Computed values

| Compound | Symmetry | Case | Theory | Remark | Result |
|---|---|---|---|---|---|
| BeAg2SnTe3S | P1 | - | PBEsol+D3(BJ) | doubtful: it includes the strain energy of another functional's geometry | BeAg2SnS4–BeAg2SnTe4 mixing energy (I-4 endmembers as reference) 13.95 meV per atom |
| ordered MoS0.5SeTe0.5 | R3m | neutral S_{Te}, cell size N_atoms = 24 | HISS | - | computed width of the largest electronic gap close to E_F 0.797 eV; computed energy of the lowest unoccupied state relative to the highest occupied state 0.797 eV |
| A15 PtNb3 | Pm-3n | Cr_{Pt}, substituted fraction x = 1/8 | r2SCAN | - | substitution energy E_sub 1.71 eV |
| Ba2Cu3O4Br2 | Fmmm | Sb substituting for Cu (site 1 of 2), 1 in 9 | r2SCAN | - | DOS near E_F (about ±0.4 eV) 0.150 states/eV per atom; spin polarisation in the vicinity of the Fermi level 10.91 %; total spin moment per cell 2.277 μB; maximum spin magnetic moment on a single atom 0.660 μB |
| IrFe5 | P4/mmm | - | r²SCAN+rVV10 | - | DOS near E_F (about ±0.2 eV) 0.492 states/eV per atom; spin polarisation in the vicinity of the Fermi level -37.23 %; maximum spin magnetic moment on a single atom 3.094 μB |
| Tl5ScS4 | C2/m | 2D slab, 1 monolayer | HSE06 | - | computed band-gap energy 1.04 eV |
| AlInNSb | P3m1 | (11-20) surface, 3.9 Å slab | r2SCAN | - | γ_surf 0.20 J m-2 |
| Ba8Zn3HgAs2P6 | P1 | - | PBEsol | doubtful: the gap is so narrow that the bands may be inverted | electron effective mass m* 0.18 mₑ |